Q: What does HSE06@PBE give for a sheet of Mo2SSe3 [P2/m] (2 layers)?
A: The E<sub>vac</sub> − E<sub>VBM</sub> is 5.1 eV.

Task: estimate the r2SCAN+rVV10 result for the (10-10) face of indium(III) nitride (InN) (9.2 Å thick layer).
Answer: E<sub>vac</sub> − E<sub>VBM</sub> 5.3 eV

Q: What does r2SCAN give for the (11-20) surface of wurtzite BP [P63mc] (9.5 Å film)?
A: The E<sub>vac</sub> − E<sub>VBM</sub> is 5.7 eV.

Task: estimate the HSEsol result for an isolated sheet of WMoS<sub>4</sub> [#59] (1L).
Answer: E<sub>vac</sub> − E<sub>VBM</sub> 6.3 eV

Q: What does rev-vdW-DF2 give for a sheet of SbAsO4 [P21/m] (1 layer)?
A: The E<sub>vac</sub> − E<sub>VBM</sub> is 6.9 eV.

Q: What does HSE06 give for a thin film exposing the (11-20) face of sodium bismuth sulfide (NaBiS<sub>2</sub>) (thickness ≈ 8 Å, indexed as {110} in the underlying cubic cell, Y substituted for the outermost Bi)?
A: The E<sub>vac</sub> − E<sub>VBM</sub> is 5.5 eV.

Q: What does r2SCAN give for a (010)-oriented In<sub>5</sub>P<sub>2</sub>AsSb<sub>2</sub> surface [#8] (8.7 Å thick layer)?
A: The E<sub>vac</sub> − E<sub>VBM</sub> is 5.1 eV.

Q: What does LDA give for a (11-20)-oriented MgSnSSe surface [#160] (7.8 Å thick layer)?
A: The E<sub>vac</sub> − E<sub>VBM</sub> is 4.9 eV.

Task: estimate the PBEsol result for a (11-20)-oriented GaAlAsSb surface [#160] (12.6 Å thick layer).
Answer: E<sub>vac</sub> − E<sub>VBM</sub> 4.8 eV

Q: What does PBE+D3(BJ) give for an isolated sheet of Sb<sub>2</sub>SeTe<sub>2</sub> [#160] (1L) (remark: doubtful)?
A: The E<sub>vac</sub> − E<sub>VBM</sub> is 4.9 eV.

Q: What does LDA give for the (11-20) surface of Zn2SeTe [P3m1] (8.3 Å film)?
A: The E<sub>vac</sub> − E<sub>VBM</sub> is 5.7 eV.

Q: What does r2SCAN give for an isolated sheet of WMo<sub>2</sub>S<sub>6</sub>?
A: The E<sub>vac</sub> − E<sub>VBM</sub> is 6.1 eV.